Computed values

(101) surface of α-cristobalite SiO2 with a single-silanol density of 4.9 nm⁻², etch step (*O)3SiCl + HCl(g) → (*O)2SiCl2 + *OH (HCl breaking the Si-O back bond), lateral cell size: 1.63 nm²
functional: r2SCAN+rVV10
vibrational zero-point correction to ΔE‡ with respect to the pre-reaction adsorption complex: 0.06 eV
zero-point energy correction to the TS energy with respect to the isolated reactants: 0.12 eV
change in zero-point energy upon adsorption, before reaction: 0.06 eV
ΔZPE of reaction, from isolated reactants to product: 0.12 eV

(000-1)-oriented 4H-SiC with its surface capped by H atoms, reaction SiH2Cl2(g) + H* → SiH2Cl* + HCl(g) (exchange with a surface group; the two bonds swap partners) at a surface C atom, computational cell spanning 0.98 nm^2
functional: r2SCAN+rVV10
ΔZPE‡ relative to the adsorbed pre-reaction complex: -0.13 eV
ZPE correction to the TS energy (relative to separated reactants): -0.12 eV
ZPE contribution to the adsorption energy of the intact reactant: 0.01 eV
zero-point energy correction to the reaction energy (separated reactants to separated products): -0.11 eV

bare anatase TiO2(101), reaction Hf(NMe2)4 → Hf(NMe2)3* + NMe2* (dissociative adsorption), 1.16 nm² cell
functional: r2SCAN+rVV10
remark: crowded by its periodic images
ΔE_ZPE of the intrinsic activation barrier (adsorbed state → TS): -0.01 eV
ZPE correction to the transition state energy, referenced to the separated reactants: 0.03 eV

ZnF2(110), ligand transfer F* + Si(CH3)4 → CH3* + SiF(CH3)3, which hands CH3 to a top Zn atom (originally bonded to 5 F), in-plane supercell area: 1.65 nm2
functional: r2SCAN+rVV10
change in zero-point energy from the adsorbed state to the transition state: -0.04 eV
ZPE correction to the transition-state energy (vs. separated reactants): -0.03 eV
ZPVE correction to the adsorption energy before reaction: 0.01 eV
zero-point energy correction to the reaction energy, from separated reactants to separated products: -0.03 eV

amorphous Si3N4 with 4.3 NH2 and 4.3 NH per nm², etch step (*N)2SiF2 + HF(g) + H2O(g) → (*N)SiF3 + *NH + H2O(g) (HF breaking the Si-N back bond, with H2O as the proton's relay; once the site has reacted with 1 HF), at the Si that starts bonded to F at 1.59, F at 1.61, N at 1.73 and N at 1.75 Å, whose 1.73 Å bond breaks, 1.16 nm² cell
functional: r2SCAN+rVV10
remark: one patch of a glass that a learned potential made; one site of one small amorphous model; the surface is metastable, as it has a lower form
vibrational zero-point correction to ΔE‡ with respect to the pre-reaction adsorption complex: -0.02 eV
zero-point energy correction to the TS energy with respect to the isolated reactants: 0.17 eV
ZPE correction to the coadsorption energy of both molecules before reaction: 0.19 eV

AlN(0001), with three F for every four top Al atoms, etch step *AlF2 + HF(g) → *AlF2-F + H (on 1 N) (HF splitting its H-F bond), lateral cell size: 1.00 nm²
functional: r2SCAN+rVV10
remark: the polar slab has an unscreened field
vibrational zero-point correction to ΔE‡ with respect to the pre-reaction adsorption complex: -0.07 eV
zero-point energy correction to the TS energy with respect to the isolated reactants: 0.02 eV
change in zero-point energy upon adsorption, before reaction: 0.09 eV

stepped silicon (001)-(2×1) surface, rebonded SB edge structure, all other surface sites capped by H, reaction Si3H8(g) → SiH(SiH3)2* + H* (dissociative adsorption) at the two atoms of the upper terrace's last dimer (bare Si and bare Si), 4.73 nm² simulation cell
functional: r2SCAN+rVV10
ΔE_ZPE of the intrinsic activation barrier (adsorbed state → TS): 0.00 eV
ZPE correction to the transition state energy, referenced to the separated reactants: -0.01 eV
change in zero-point energy on adsorption, before reaction: 0.00 eV
ΔZPE of reaction (separated reactants → product): 0.05 eV

amorphous HfO2 with no terminating surface groups, reaction Hf(NMe2)4 → Hf(NMe2)3* + NMe2* (dissociative adsorption), computational cell spanning 1.19 nm^2
functional: r2SCAN+rVV10
remark: one patch of a glass that a learned potential made; the saddle covers only a later part of the step; the saddle may be that of another motion
zero-point correction to the activation barrier (from the start of the path): -0.02 eV
ZPE correction to the TS energy (relative to separated reactants): -0.02 eV

otherwise clean Ge(001)-(2×1) surface, reaction SiCl2* → SiCl* + Cl* (decomposition of an adsorbed fragment; the group's Cl moves to a surface Ge atom that is bonded to its site) bridging neighbouring atoms of two dimers in one row (Ge and Ge), 2.56 nm² simulation cell
functional: r2SCAN+rVV10
zero-point correction to the activation barrier: -0.02 eV
zero-point energy correction to the reaction energy: -0.01 eV

otherwise clean GaAs(001)-β2(2×4) surface, reaction H2(g) + CH3* → H* + CH4(g) (exchange with a surface group; the molecule's H atom bonds to the surface group's C atom, and the rest of the molecule stays on the surface) at a surface Ga atom at the trench's edge, adjacent As-H group, surface supercell of 2.55 nm²
functional: r2SCAN+rVV10
ΔE_ZPE of the intrinsic activation barrier (adsorbed state → TS): 0.01 eV
ZPE correction to the transition state energy, referenced to the separated reactants: 0.07 eV
change in zero-point energy on adsorption, before reaction: 0.06 eV
zero-point energy correction to the reaction energy from the separated reactants to the separated products: 0.15 eV

otherwise clean Si(001)-2×1 in which one Ge atom sits in the nearest like top site that has no bond to the site, reaction GeH3* → GeH2* + H* (decomposition of an adsorbed fragment; the group's H moves to a surface Si atom that is three or more bonds from its site, and its Ge atom bonds to a surface Ge atom that is two bonds from its site) at the two atoms of one dimer (Si-GeH3 and Si-H), 2.36 nm² simulation cell
functional: r2SCAN+rVV10
remark: a bare dimer is flat rather than buckled in some state; a structure isn't fully relaxed
zero-point correction to the activation barrier: -0.11 eV

H/Si(001)-(2×1) with one Sb atom at the nearest like surface site not directly bonded to the active site, reaction H* + H* → H2(g) (recombinative desorption) at neighbouring atoms of two dimers in one row (Si-H and Si-H), Sb not H-terminated, 2.36 nm² slab cell
functional: r2SCAN+rVV10
zero-point correction to the activation barrier: -0.10 eV
ΔZPE of reaction (to separated products): -0.16 eV